PET-MAD-S 1.6 (machine-learned potential) gives ordered BaAu₃Si₀.₅Ge₀.₅ in P4mm a Hill-averaged shear modulus G_H of 24.71 GPa, a Hill-averaged Young's modulus of 66.17 GPa, a highest zone-center phonon frequency of the computed cell of 330.6 cm-1, an energy relative to the composition-weighted average of BaAu₃Ge and BaAu₃Si in their P4/nmm forms of -1.426 meV/atom, an isotropic Poisson ratio (VRH) of 0.339 and a polycrystalline P-wave velocity of 3.021 km s⁻¹.

PET-MAD-S 1.6 (machine-learned potential) gives CaCu₃ in R3̄m a Hill-averaged shear modulus G_H of 31.55 GPa, a Hill-averaged Young's modulus of 81.41 GPa, an elastic constant C11 of 153.9 GPa, an elastic constant C12 of 59.68 GPa, an elastic constant C13 of 22.49 GPa and an elastic constant C33 of 94.63 GPa.

SevenNet-l3i5 (machine-learned potential) gives MnFeNi₂ in R3m a Hill-averaged shear modulus G_H of 91.93 GPa, a Hill-averaged Young's modulus of 252.5 GPa, an elastic constant C11 of 464.1 GPa, an elastic constant C12 of 253.8 GPa, an elastic constant C13 of 242.3 GPa and an elastic constant C33 of 595.8 GPa.

PET-OMAD-S (machine-learned potential) predicts that Hf4AuZnC2 in P-6m2 has a Hill-averaged shear modulus G_H of 65.83 GPa, a Hill-averaged Young's modulus of 170.5 GPa, an elastic constant C11 of 246.9 GPa, an elastic constant C12 of 94.59 GPa, an elastic constant C13 of 87.93 GPa and an elastic constant C33 of 217.2 GPa.

MACE-MPA-0 (machine-learned potential) gives ordered In₀.₈Al₀.₂P₀.₂Sb₀.₈ in Imm2 a Hill-averaged shear modulus G_H of 19.70 GPa, a Hill-averaged Young's modulus of 51.61 GPa, an isotropic Poisson ratio (VRH) of 0.310, a H_V (empirical estimate) of 2.975 GPa, a polycrystalline P-wave velocity of 3.722 km s⁻¹ and a S-wave velocity of the polycrystalline material of 1.954 km s⁻¹.

PET-OMAD-S (machine-learned potential) gives Sr₆Se₂Te₃S in Cm a Hill-averaged shear modulus G_H of 24.84 GPa, a Hill-averaged Young's modulus of 61.43 GPa, a highest zone-center phonon frequency of the computed cell of 195.4 cm-1, an energy relative to the composition-weighted average of Sr₃SeTe₂ and Sr₃SeS₂ in their P3̄m1 forms of 16.59 meV/atom, an isotropic Poisson ratio (VRH) of 0.236 and a polycrystalline P-wave velocity of 3.904 km s⁻¹.

SevenNet-l3i5 (machine-learned potential) predicts that CsK3Sc2In2O8 in C2/m has a Hill-averaged shear modulus G_H of 43.20 GPa, a Hill-averaged Young's modulus of 110.6 GPa, a highest zone-center phonon frequency of the computed cell of 507.6 cm-1, an energy relative to the composition-weighted average of K₂ScInO₄ and Cs₂ScInO₄ in their P2/m forms of 19.38 meV/atom, an isotropic Poisson ratio (VRH) of 0.280 and a polycrystalline P-wave velocity of 5.475 km s⁻¹.

SevenNet-0 (machine-learned potential) predicts that Rb₂RuCl₅Br in I4mm has a Hill-averaged shear modulus G_H of 3.40 GPa, a Hill-averaged Young's modulus of 9.19 GPa, an elastic constant C11 of 14.53 GPa, an elastic constant C12 of 6.83 GPa, an elastic constant C13 of 8.63 GPa and an elastic constant C33 of 14.61 GPa.

PET-OMat-S (machine-learned potential) gives Ru₅Rh₃Pt₂ in P3m1 a Hill-averaged shear modulus G_H of 102.9 GPa, a Hill-averaged Young's modulus of 273.2 GPa, an elastic constant C11 of 436.0 GPa, an elastic constant C12 of 175.6 GPa, an elastic constant C13 of 173.2 GPa and an elastic constant C33 of 455.9 GPa.

MACE-MPA-0+D3(BJ) (machine-learned potential) gives Al4Te4BrClI2 in P1 a Hill-averaged shear modulus G_H of 6.99 GPa, a Hill-averaged Young's modulus of 17.86 GPa, a highest zone-center phonon frequency of the computed cell of 477.7 cm-1, an energy relative to the composition-weighted average of Al₂Te₂ClI and Al₂Te₂BrI in their Cm forms of 0.323 meV/atom and an isotropic Poisson ratio (VRH) of 0.279.

MACE-MPA-0 (machine-learned potential) predicts that Ca2RuAlO6 in Fm-3m (remark: not the ground state) has a Hill-averaged shear modulus G_H of 76.06 GPa, a Hill-averaged Young's modulus of 198.0 GPa, an elastic constant C11 of 276.5 GPa, an elastic constant C12 of 111.3 GPa, an elastic constant C44 of 71.97 GPa and a highest zone-center phonon frequency of the computed cell of 811.7 cm-1.

EAM (force field) predicts that Fe₅Co₂ in R3̄m has a Hill-averaged shear modulus G_H of 74.11 GPa, a Hill-averaged Young's modulus of 195.7 GPa, an elastic constant C11 of 318.1 GPa, an elastic constant C12 of 129.5 GPa, an elastic constant C13 of 97.73 GPa and an elastic constant C33 of 347.4 GPa.

PET-MAD-S 1.6 (machine-learned potential) predicts that Hf2NbB6 in P6/mmm has a Hill-averaged shear modulus G_H of 196.2 GPa, a Hill-averaged Young's modulus of 449.6 GPa, an elastic constant C11 of 478.0 GPa, an elastic constant C12 of 49.68 GPa, an elastic constant C13 of 121.3 GPa and an elastic constant C33 of 365.8 GPa.

HSE06 predicts that Ba₂AgZn₃Sb₄ in P4̄m2 has a Hill-averaged shear modulus G_H of 18.39 GPa, a Hill-averaged Young's modulus of 49.01 GPa, an elastic constant C11 of 74.82 GPa, an elastic constant C12 of 42.13 GPa, an elastic constant C13 of 30.62 GPa and an elastic constant C33 of 82.24 GPa.

BEEF-vdW gives ordered K₂.₅Li₀.₅Sb in R3̄m a Hill-averaged shear modulus G_H of 4.35 GPa, a Hill-averaged Young's modulus of 11.71 GPa, an elastic constant C11 of 25.54 GPa, an elastic constant C12 of 10.66 GPa, an elastic constant C13 of 2.78 GPa and an elastic constant C33 of 29.67 GPa.

MACE-MPA-0 (machine-learned potential) gives ordered Sc₀.₂In₀.₆Ga₀.₂N in Imm2 a Hill-averaged shear modulus G_H of 45.91 GPa, a Hill-averaged Young's modulus of 121.5 GPa, an isotropic Poisson ratio (VRH) of 0.323, a polycrystalline P-wave velocity of 5.454 km s⁻¹, a S-wave velocity of the polycrystalline material of 2.789 km s⁻¹ and a Θ_D (elastic) of 378.1 K.

PET-OMat-S (machine-learned potential) predicts that RuRhCo in I4mm has a Hill-averaged shear modulus G_H of 144.2 GPa, a Hill-averaged Young's modulus of 353.8 GPa, an elastic constant C11 of 427.4 GPa, an elastic constant C12 of 54.31 GPa, an elastic constant C13 of 158.3 GPa and an elastic constant C33 of 349.7 GPa.

PET-OMat-S (machine-learned potential) gives Hg2Mo2NiIr3 in I4mm a Hill-averaged shear modulus G_H of 72.47 GPa, a Hill-averaged Young's modulus of 192.9 GPa, a highest zone-center phonon frequency of the computed cell of 227.6 cm-1, an energy relative to the composition-weighted average of HgMoIr₂ and HgMoNi₂ in their P4/mmm forms of -8.944 meV/atom, an isotropic Poisson ratio (VRH) of 0.331 and a polycrystalline P-wave velocity of 4.232 km s⁻¹.

PET-OMAD-S (machine-learned potential) gives CuIrS₂ in C2/m a Hill-averaged shear modulus G_H of 42.05 GPa, a Hill-averaged Young's modulus of 113.3 GPa, an isotropic Poisson ratio (VRH) of 0.348, a polycrystalline P-wave velocity of 4.710 km s⁻¹, a S-wave velocity of the polycrystalline material of 2.276 km s⁻¹ and a Θ_D (elastic) of 300.0 K.

MACE-MPA-0 (machine-learned potential) gives ordered Hf₃Ta₂Al₀.₅Ga₀.₅C₂ in Cm a Hill-averaged shear modulus G_H of 63.60 GPa, a Hill-averaged Young's modulus of 168.0 GPa, a highest zone-center phonon frequency of the computed cell of 575.0 cm-1, an energy relative to the composition-weighted average of Hf₃Ta₂AlC₂ and Hf₃Ta₂GaC₂ in their P3m1 forms of 1.574 meV/atom, an isotropic Poisson ratio (VRH) of 0.321 and a polycrystalline P-wave velocity of 4.404 km s⁻¹.

rVV10 predicts that BiInS₃ in Cm has a Hill-averaged shear modulus G_H of 13.07 GPa, a Hill-averaged Young's modulus of 35.28 GPa and an isotropic Poisson ratio (VRH) of 0.350.

MACE-MPA-0 (machine-learned potential) gives Zr₆BiSb₂O₆ in Fmmm a Hill-averaged shear modulus G_H of 49.02 GPa, a Hill-averaged Young's modulus of 127.2 GPa, a highest zone-center phonon frequency of the computed cell of 506.6 cm-1, an energy relative to the composition-weighted average of Zr₂BiO₂ and Zr₂SbO₂ in their I4/mmm forms of 0.928 meV/atom, an isotropic Poisson ratio (VRH) of 0.298 and a polycrystalline P-wave velocity of 4.740 km s⁻¹.

PET-MAD-S 1.6+D3(BJ) (machine-learned potential) predicts that ordered InTe₀.₇₅S₀.₂₅ in Pm (remark: doubtful: it relaxed to a cell whose proportions differ from the given one's by over 8%) has a Hill-averaged shear modulus G_H of 17.76 GPa, a Hill-averaged Young's modulus of 44.06 GPa, a highest zone-center phonon frequency of the computed cell of 281.3 cm-1, an isotropic Poisson ratio (VRH) of 0.240, a polycrystalline P-wave velocity of 2.905 km s⁻¹ and a S-wave velocity of the polycrystalline material of 1.699 km s⁻¹.

PET-OMat-S (machine-learned potential) gives Co₆Pd in R3̄m a Hill-averaged shear modulus G_H of 91.87 GPa, a Hill-averaged Young's modulus of 234.3 GPa, an elastic constant C11 of 332.4 GPa, an elastic constant C12 of 118.3 GPa, an elastic constant C13 of 81.60 GPa and an elastic constant C33 of 338.4 GPa.

PET-OMat-S (machine-learned potential) gives CaLa₂Cu₃ in P4/mmm a Hill-averaged shear modulus G_H of 18.79 GPa, a Hill-averaged Young's modulus of 49.41 GPa, an elastic constant C11 of 61.59 GPa, an elastic constant C12 of 34.87 GPa, an elastic constant C13 of 33.89 GPa and an elastic constant C33 of 73.28 GPa.

r²SCAN gives Cs₂PdH₄ in P4₂/mnm a Hill-averaged shear modulus G_H of 4.97 GPa, a Hill-averaged Young's modulus of 13.20 GPa, an elastic constant C11 of 21.94 GPa, an elastic constant C12 of 9.82 GPa, an elastic constant C13 of 8.58 GPa and an elastic constant C33 of 17.49 GPa.

MACE-MPA-0 (machine-learned potential) predicts that ordered LaAl₀.₂₅In₀.₇₅O in I4mm has a Hill-averaged shear modulus G_H of 20.00 GPa, a Hill-averaged Young's modulus of 53.04 GPa, a highest zone-center phonon frequency of the computed cell of 479.5 cm-1, an energy relative to the composition-weighted average of LaInO and LaAlO in their P4/nmm forms of 1.101 meV/atom, an isotropic Poisson ratio (VRH) of 0.326 and a polycrystalline P-wave velocity of 3.634 km s⁻¹.

rev-vdW-DF2 gives In2ZrBr6 in R-3 a Hill-averaged shear modulus G_H of 3.09 GPa, a Hill-averaged Young's modulus of 8.66 GPa, an elastic constant C11 of 20.60 GPa, an elastic constant C12 of 12.73 GPa, an elastic constant C13 of 11.01 GPa and an elastic constant C33 of 22.60 GPa.

GGA-PBEsol gives ordered CdS₀.₂₅Se₀.₇₅ in Amm2 a Hill-averaged shear modulus G_H of 16.08 GPa, a Hill-averaged Young's modulus of 43.97 GPa, an isotropic Poisson ratio (VRH) of 0.367, a polycrystalline P-wave velocity of 3.730 km s⁻¹, a S-wave velocity of the polycrystalline material of 1.710 km s⁻¹ and a Θ_D (elastic) of 191.0 K.

PET-MAD-S 1.6 (machine-learned potential) predicts that CaPt₂Ga₂ in P4/nmm has a Hill-averaged shear modulus G_H of 20.64 GPa, a Hill-averaged Young's modulus of 57.71 GPa, an elastic constant C11 of 113.0 GPa, an elastic constant C12 of 68.97 GPa, an elastic constant C13 of 104.2 GPa and an elastic constant C33 of 147.3 GPa.

SevenNet-l3i5 (machine-learned potential) gives IrCo4Ag3 in P3m1 a Hill-averaged shear modulus G_H of 37.81 GPa, a Hill-averaged Young's modulus of 104.8 GPa, an elastic constant C11 of 236.9 GPa, an elastic constant C12 of 145.2 GPa, an elastic constant C13 of 107.2 GPa and an elastic constant C33 of 202.5 GPa.

MACE-MPA-0 (machine-learned potential) predicts that NiRu₇Si₁₂ in C222 has a Hill-averaged shear modulus G_H of 98.58 GPa, a Hill-averaged Young's modulus of 256.1 GPa, a highest zone-center phonon frequency of the computed cell of 456.5 cm-1, an isotropic Poisson ratio (VRH) of 0.299, a polycrystalline P-wave velocity of 7.173 km s⁻¹ and a S-wave velocity of the polycrystalline material of 3.841 km s⁻¹.